{"formula": "amorphous In-Ga-Zn oxide (In:Ga:Zn = 3:2:1)", "case": "O atom (neighbours Ga at 1.82 Å (which has 4 O), In at 2.08 Å (6 O), In at 2.14 Å (6 O)), defect-free, quenched sample 1, 1 eV broadening, energy scale calibrated to ZnO's measured peak", "xc": "r²SCAN with half a core hole", "remark": "not checked against measurements; a learned potential made the glass", "peak cross-section of the O K-edge absorption (1st of 4 peaks) [Mb]": 0.84, "peak cross-section of the O K-edge absorption (2nd of 4 peaks) [Mb]": 0.85, "peak cross-section of the O K-edge absorption (3rd of 4 peaks) [Mb]": 1.02, "peak cross-section of the O K-edge absorption (4th of 4 peaks) [Mb]": 0.39}
{"formula": "amorphous InGaZnO4 of low density (4.75 g/cm³)", "case": "O atom (neighbours Ga at 1.80 Å (which has 4 O), Zn at 1.95 Å (4 O), In at 2.13 Å (5 O)), defect-free, quenched sample 7, 1 eV broadening, energy scale calibrated to ZnO's measured peak", "xc": "r²SCAN with a full core hole", "remark": "not checked against measurements; a learned potential made the glass", "peak cross-section of the O K-edge absorption (1st of 2 peaks) [Mb]": 1.01, "peak cross-section of the O K-edge absorption (2nd of 2 peaks) [Mb]": 0.48}
{"formula": "In-Ga-O in the amorphous phase (In:Ga at. ratio 1:5)", "case": "O atom (of a hydroxyl; neighbours Ga at 2.02 Å (which has 5 O), Ga at 2.15 Å (5 O), In at 2.32 Å (6 O); H at 0.991 Å; 0.99 Å from the defect) at interstitial H (charge +1; as a hydroxyl; nearest metals Ga at 2.5 Å, Ga at 2.6 Å, In at 2.8 Å, Ga at 2.8 Å and Ga at 2.8 Å), 1 eV smearing, energy calibration from the experimental ZnO peak position", "xc": "r²SCAN with half a core hole", "remark": "not checked against measurements; a learned potential made the glass; includes a lasting rearrangement of the glass", "peak cross-section of the O K-edge absorption (1st of 2 peaks) [Mb]": 0.90, "peak cross-section of the O K-edge absorption (2nd of 2 peaks) [Mb]": 1.37}
{"formula": "In-Zn-O in the amorphous phase (In:Zn at. ratio 1:2)", "case": "O atom (neighbours Zn at 1.98 Å (which has 4 O), Zn at 2.04 Å (4 O), Zn at 2.06 Å (4 O), In at 2.17 Å (6 O)), defect-free quenched configuration #7, spectral broadening 1 eV, measured ZnO peak used as the energy calibration standard", "xc": "r²SCAN with half a core hole", "remark": "not checked against measurements; a learned potential made the glass", "peak cross-section of the O K-edge absorption (1st of 2 peaks) [Mb]": 1.34, "peak cross-section of the O K-edge absorption (2nd of 2 peaks) [Mb]": 0.55}
{"formula": "In-Ga-O in the amorphous phase (In:Ga at. ratio 3:1)", "case": "O atom (neighbours Ga at 1.93 Å (which has 4 O), In at 2.13 Å (5 O), In at 2.27 Å (6 O), In at 2.29 Å (6 O)), defect-free quenched configuration #5, spectral broadening 1 eV, measured ZnO peak used as the energy calibration standard", "xc": "LAK with a full core hole on r²SCAN geometries", "remark": "not checked against measurements; a learned potential made the glass", "peak cross-section of the O K-edge absorption (1st of 2 peaks) [Mb]": 1.07, "peak cross-section of the O K-edge absorption (2nd of 2 peaks) [Mb]": 0.92}
{"formula": "In-Ga-O in the amorphous phase (In:Ga at. ratio 1:2)", "case": "O atom (neighbours Ga at 1.84 Å (which has 4 O), Ga at 2.17 Å (5 O), In at 2.19 Å (7 O), In at 2.34 Å (5 O)), quenched structure 4 without defects, reorganized into a lower-energy form, spectrum broadened by 1 eV, energy scale aligned using the measured ZnO peak", "xc": "r²SCAN with a full core hole", "remark": "not checked against measurements; a learned potential made the glass", "peak cross-section of the O K-edge absorption (1st of 2 peaks) [Mb]": 1.15, "peak cross-section of the O K-edge absorption (2nd of 2 peaks) [Mb]": 0.79}
{"formula": "amorphous Ga-Zn oxide (Ga:Zn = 1:1)", "case": "mean spectrum of 8 random O atoms, defect-free, quenched sample 3, 1 eV broadening, energy scale calibrated to ZnO's measured peak", "xc": "r²SCAN with a full core hole", "remark": "not checked against measurements; a learned potential made the glass", "peak cross-section of the O K-edge absorption (the only peak) [Mb]": 1.07}
{"formula": "amorphous In-Ga-Zn oxide (In:Ga:Zn = 4:1:1)", "case": "O atom (neighbours Zn at 1.97 Å (which has 5 O), In at 2.05 Å (5 O), In at 2.13 Å (6 O)), defect-free, quenched sample 7, 1 eV broadening, energy scale calibrated to ZnO's measured peak", "xc": "LAK with a full core hole on r²SCAN geometries", "remark": "not checked against measurements; a learned potential made the glass", "peak cross-section of the O K-edge absorption (1st of 3 peaks) [Mb]": 0.98, "peak cross-section of the O K-edge absorption (2nd of 3 peaks) [Mb]": 0.66, "peak cross-section of the O K-edge absorption (3rd of 3 peaks) [Mb]": 0.45}
{"formula": "In-Zn-O in the amorphous phase (In:Zn at. ratio 5:1)", "case": "O atom (neighbours In at 2.02 Å (which has 4 O), In at 2.12 Å (6 O), In at 2.18 Å (6 O)), defect-free quenched configuration #1, spectral broadening 1 eV, measured ZnO peak used as the energy calibration standard", "xc": "r²SCAN with a full core hole", "remark": "not checked against measurements; a learned potential made the glass", "peak cross-section of the O K-edge absorption (1st of 2 peaks) [Mb]": 0.89, "peak cross-section of the O K-edge absorption (2nd of 2 peaks) [Mb]": 0.80}
{"formula": "In-Ga-Zn oxide (amorphous, 3:1:2 metal atomic ratio)", "case": "O atom (neighbours Ga at 1.94 Å (which has 4 O), In at 2.22 Å (5 O), In at 2.22 Å (5 O), In at 2.30 Å (6 O); 1.67 Å from the defect) at an O vacancy (charge +2; the missing O was bonded to 2 In, 1 Ga and 1 Zn; nearest metals In at 2.0 Å, Ga at 2.1 Å, In at 2.6 Å, Zn at 2.8 Å and Zn at 3.2 Å), 1 eV smearing, energy calibration from the experimental ZnO peak position", "xc": "r²SCAN with half a core hole", "remark": "not checked against measurements; a learned potential made the glass; includes a lasting rearrangement of the glass", "peak cross-section of the O K-edge absorption (1st of 3 peaks) [Mb]": 1.15, "peak cross-section of the O K-edge absorption (2nd of 3 peaks) [Mb]": 1.10, "peak cross-section of the O K-edge absorption (3rd of 3 peaks) [Mb]": 0.92}
{"formula": "In-Ga-Zn oxide (amorphous, 10:1:1 metal atomic ratio)", "case": "O atom (neighbours Ga at 1.91 Å (which has 5 O), In at 2.07 Å (5 O), In at 2.25 Å (6 O)), defect-free quenched configuration #6, spectral broadening 1 eV, measured ZnO peak used as the energy calibration standard", "xc": "r²SCAN with a full core hole", "remark": "not checked against measurements; a learned potential made the glass", "peak cross-section of the O K-edge absorption (1st of 3 peaks) [Mb]": 1.06, "peak cross-section of the O K-edge absorption (2nd of 3 peaks) [Mb]": 0.71, "peak cross-section of the O K-edge absorption (3rd of 3 peaks) [Mb]": 0.53}
{"formula": "Ga-Zn-O in the amorphous phase (Ga:Zn at. ratio 1:5)", "case": "O atom (neighbours Zn at 1.91 Å (which has 4 O), Zn at 1.92 Å (4 O), Zn at 2.06 Å (4 O), Zn at 2.08 Å (5 O)), defect-free quenched configuration #5, spectral broadening 1 eV, measured ZnO peak used as the energy calibration standard", "xc": "r²SCAN with half a core hole", "remark": "not checked against measurements; a learned potential made the glass", "peak cross-section of the O K-edge absorption (1st of 2 peaks) [Mb]": 1.12, "peak cross-section of the O K-edge absorption (2nd of 2 peaks) [Mb]": 1.00}
{"formula": "In-Ga-Zn oxide (amorphous, 1:4:1 metal atomic ratio)", "case": "O atom (neighbours Ga at 1.91 Å (which has 5 O), Ga at 1.97 Å (6 O), Ga at 2.02 Å (5 O), Zn at 2.17 Å (5 O)), defect-free quenched configuration #7, spectral broadening 1 eV, measured ZnO peak used as the energy calibration standard", "xc": "LAK with a full core hole on r²SCAN geometries", "remark": "not checked against measurements; a learned potential made the glass", "peak cross-section of the O K-edge absorption (1st of 2 peaks) [Mb]": 0.85, "peak cross-section of the O K-edge absorption (2nd of 2 peaks) [Mb]": 1.23}
{"formula": "amorphous Ga-Zn oxide (Ga:Zn = 5:1)", "case": "O atom (neighbours Ga at 1.89 Å (which has 4 O), Ga at 1.92 Å (4 O), Ga at 1.97 Å (6 O), Zn at 2.07 Å (6 O)), defect-free, quenched sample 3, 1 eV broadening, energy scale calibrated to ZnO's measured peak", "xc": "LAK with a full core hole on r²SCAN geometries", "remark": "not checked against measurements; a learned potential made the glass", "peak cross-section of the O K-edge absorption (1st of 3 peaks) [Mb]": 1.35, "peak cross-section of the O K-edge absorption (2nd of 3 peaks) [Mb]": 0.86, "peak cross-section of the O K-edge absorption (3rd of 3 peaks) [Mb]": 0.52}
{"formula": "In-Ga-Zn oxide (amorphous, 2:1:3 metal atomic ratio)", "case": "O atom (neighbours Ga at 1.84 Å (which has 4 O), In at 2.08 Å (6 O), In at 2.17 Å (6 O)), defect-free quenched configuration #6, spectral broadening 1 eV, measured ZnO peak used as the energy calibration standard", "xc": "LAK with a full core hole on r²SCAN geometries", "remark": "not checked against measurements; a learned potential made the glass", "peak cross-section of the O K-edge absorption (1st of 3 peaks) [Mb]": 1.21, "peak cross-section of the O K-edge absorption (2nd of 3 peaks) [Mb]": 0.83, "peak cross-section of the O K-edge absorption (3rd of 3 peaks) [Mb]": 0.45}
{"formula": "In-Zn-O in the amorphous phase (In:Zn at. ratio 2:1)", "case": "O atom (neighbours Zn at 2.00 Å (which has 4 O), Zn at 2.02 Å (5 O), In at 2.11 Å (6 O), In at 2.19 Å (6 O)), defect-free quenched configuration #1, spectral broadening 1 eV, measured ZnO peak used as the energy calibration standard", "xc": "LAK with a full core hole on r²SCAN geometries", "remark": "not checked against measurements; a learned potential made the glass", "peak cross-section of the O K-edge absorption (1st of 3 peaks) [Mb]": 0.79, "peak cross-section of the O K-edge absorption (2nd of 3 peaks) [Mb]": 0.77, "peak cross-section of the O K-edge absorption (3rd of 3 peaks) [Mb]": 0.78}